Formula & Symmetry & System & Functional & Result \\
\hline
tetragonal Bi1 Cd1 Li1 & P4/nmm & on the lattice of MgLiBi & DFT-PBEsol & mean distance to the nearest neighbour 2.983 Å; mean distance from the Cd site to its 9 nearest neighbours 3.084 Å \\
InGa3Se2S2 & P3m1 & +3% biaxial strain in the (0001) plane, other dimensions held & PBE+D3(BJ) & mean distance to the nearest neighbour 2.491 Å; shortest distance from Ga to its first shell of neighbours 2.433 Å; longest distance from Ga to its first shell of neighbours 2.630 Å \\
Mo1 Nb2 S8 W1 & - & two-dimensional (2D) nanosheet, +0.5% biaxial strain in its plane & DFT-PBE & mean distance to the nearest neighbour 2.443 Å; height between the outermost atoms 3.151 Å; shortest distance from W to its first shell of neighbours 2.427 Å; longest distance from W to its first shell of neighbours 2.431 Å \\
orthorhombic Al1 Ti1 & Cmmm & on the lattice of MoAl & DFT-r2SCAN & mean distance to the nearest neighbour 2.687 Å; mean distance from the Ti site to its 14 nearest neighbours 2.881 Å \\
As1 Bi2 Sb1 Se3 Te3 & - & two-dimensional (2D) nanosheet, -2% biaxial strain in its plane & DFT-PBEsol & mean distance to the nearest neighbour 2.802 Å; height between the outermost atoms 7.432 Å; shortest distance from Bi to its first shell of neighbours 2.811 Å; longest distance from Bi to its first shell of neighbours 3.235 Å \\
orthorhombic ordered In₀.₂₅Al₀.₇₅Sb & Amm2 & on the lattice of GaAl3Sb4 & DFT-PBEsol & mean distance to the nearest neighbour 2.645 Å; mean distance from the In site to its 4 nearest neighbours 2.743 Å \\
ordered SnS₀.₇₅Se₀.₂₅ & - & two-dimensional (2D) nanosheet, +0.75% biaxial strain in its plane & DFT-PBEsol & mean distance to the nearest neighbour 2.622 Å; height between the outermost atoms 8.286 Å; shortest distance from Sn to its first shell of neighbours 2.578 Å; longest distance from Sn to its first shell of neighbours 3.084 Å \\
RuAl2 & I4/mmm & -1.5% uniaxial strain along [100], other dimensions held & DFT-PBE & mean distance to the nearest neighbour 2.594 Å; shortest distance from Ru to its first shell of neighbours 2.594 Å; longest distance from Ru to its first shell of neighbours 3.154 Å \\
MoZrTiS6 & - & sheet & DFT-PBE & mean distance to the nearest neighbour 2.458 Å; height between the outermost atoms 2.953 Å; lattice constant a 5.979 Å; mean distance from the Mo site to its 6 nearest neighbours 2.453 Å \\
β-Sn & I4₁/amd & +1% biaxial strain in the (110) plane, other dimensions held & DFT-PBEsol & mean distance to the nearest neighbour 3.034 Å; shortest distance from Sn to its first shell of neighbours 3.034 Å; longest distance from Sn to its first shell of neighbours 3.199 Å \\
trigonal Cr1 N6 Nb4 Ta1 & P3m1 & on the lattice of TiTaNb4N6 & DFT-PBE & mean distance to the nearest neighbour 2.212 Å; mean distance from the Cr site to its 6 nearest neighbours 2.143 Å \\
Bi3SbTe6 & R3m & -1.5% biaxial strain in the (0001) plane, other dimensions held & r2SCAN+D3(BJ) & mean distance to the nearest neighbour 3.061 Å; shortest distance from Te to its first shell of neighbours 2.995 Å; longest distance from Te to its first shell of neighbours 3.230 Å \\
ε-Cu₃Sn & Pmmn & +2.4% biaxial strain in the (001) plane, other dimensions held & DFT-PBEsol & mean distance to the nearest neighbour 2.625 Å; shortest distance from Sn to its first shell of neighbours 2.743 Å; longest distance from Sn to its first shell of neighbours 2.795 Å \\
trigonal Se3 Sn1 Te1 Ti1 & P3m1 & on the lattice of HfSnSe3Te & PBE+D3(BJ) & mean distance to the nearest neighbour 2.692 Å; mean distance from the Ti site to its 6 nearest neighbours 2.700 Å \\
hexagonal N2 W1 Zr1 & P6̄ & -1.5% biaxial strain in the (10-10) plane, other dimensions held & DFT-PBE & mean distance to the nearest neighbour 2.088 Å; shortest distance from N to its first shell of neighbours 1.998 Å; longest distance from N to its first shell of neighbours 2.240 Å \\
orthorhombic Cl1 K1 O3 & Pnma & +4.5% shear strain between [001] and [100] & DFT-r2SCAN & mean distance to the nearest neighbour 1.749 Å; shortest distance from Cl to its first shell of neighbours 1.488 Å; longest distance from Cl to its first shell of neighbours 1.490 Å \\
Mo1 Re1 S2 Se2 & - & two-dimensional (2D) nanosheet, +1.6% biaxial strain in its plane & DFT-PBE & mean distance to the nearest neighbour 2.440 Å; height between the outermost atoms 3.413 Å; shortest distance from Mo to its first shell of neighbours 2.406 Å; longest distance from Mo to its first shell of neighbours 2.606 Å \\
rhombohedral Pt1 Ru3 & R3̄m & -4.5% uniaxial strain along [1-100], other dimensions held & DFT-PBEsol & mean distance to the nearest neighbour 2.594 Å; shortest distance from Pt to its first shell of neighbours 2.594 Å; longest distance from Pt to its first shell of neighbours 2.756 Å \\
hexagonal H2 In1 N1 Pb1 & P6̄m2 & on the lattice of CaInNH2 & rev-vdW-DF2 & mean distance to the nearest neighbour 2.236 Å; mean distance from the Pb site to its 6 nearest neighbours 2.365 Å \\
Al1 Sb1 Se2 Te1 & - & two-dimensional (2D) nanosheet & DFT-PBEsol & mean distance to the nearest neighbour 2.728 Å; height between the outermost atoms 6.485 Å; lattice constant a 3.940 Å; mean distance from the Al site to its 6 nearest neighbours 2.725 Å \\
orthorhombic B2 C2 In1 Li1 & Imm2 & on the lattice of LiAgB2C2 & DFT-PBEsol & mean distance to the nearest neighbour 1.871 Å; mean distance from the In site to its 18 nearest neighbours 2.647 Å \\
Cd2 Ge1 S4 Sn1 & - & two-dimensional (2D) nanosheet, on the lattice of Pb2SnGeS4 & DFT (LDA) & mean distance to the nearest neighbour 2.530 Å; height between the outermost atoms 7.962 Å; mean distance from the Cd site to its 5 nearest neighbours 2.785 Å \\
orthorhombic Al4 Co1 Ni2 Ti1 & Pmmm & on the lattice of CoNi2CuAl4 & DFT-PBEsol & mean distance to the nearest neighbour 2.449 Å; mean distance from the Ti site to its 8 nearest neighbours 2.587 Å \\
tetragonal Fe1 Mn1 Ni1 Pd1 & P4mm & +3.38% shear strain between [100] and [001] & DFT-PBEsol & mean distance to the nearest neighbour 2.495 Å; shortest distance from Ni to its first shell of neighbours 2.445 Å; longest distance from Ni to its first shell of neighbours 2.670 Å \\
tetragonal Ga1 Sb1 & P4/mmm & on the lattice of AlSb & DFT-PBE & mean distance to the nearest neighbour 3.091 Å; mean distance from the Ga site to its 14 nearest neighbours 3.294 Å \\
rhombohedral ordered Mg₀.₅Cd₀.₅Se & R3m & on the lattice of MgZnSe2 & DFT (LDA) & mean distance to the nearest neighbour 2.459 Å; mean distance from the Cd site to its 4 nearest neighbours 2.508 Å \\
Hf3ZrO8 & P1 & +2.25% shear strain between [010] and [001] & DFT-PBEsol & mean distance to the nearest neighbour 2.069 Å; shortest distance from Zr to its first shell of neighbours 2.052 Å; longest distance from Zr to its first shell of neighbours 2.276 Å \\
trigonal Ge7 Pb5 & P3 & on the lattice of Sn5Ge7 & DFT-PBE & mean distance to the nearest neighbour 2.577 Å; mean distance from the Pb site to its 4 nearest neighbours 2.759 Å \\
tetragonal Ba2 Nb1 O6 Sc1 & P4/mmm & on the lattice of Sr2ScNbO6 & DFT-r2SCAN & mean distance to the nearest neighbour 2.142 Å; mean distance from the Ba site to its 12 nearest neighbours 2.875 Å \\
monoclinic Hg1 Se2 Sn1 & Cm & +1% biaxial strain in the (001) plane, other dimensions held & PBE+D3(BJ) & mean distance to the nearest neighbour 2.673 Å; shortest distance from Sn to its first shell of neighbours 2.630 Å; longest distance from Sn to its first shell of neighbours 2.761 Å \\
hexagonal Au1 La1 Sn1 & P6₃mc & on the lattice of SmAuSn & DFT-PBEsol & mean distance to the nearest neighbour 2.898 Å; mean distance from the La site to its 14 nearest neighbours 3.371 Å \\
monoclinic ordered Hf₀.₂₅Zr₀.₇₅Si & Pm & on the lattice of HfTi3Si4 & DFT-PBEsol & mean distance to the nearest neighbour 2.484 Å; mean distance from the Zr site to its 7 nearest neighbours 2.646 Å \\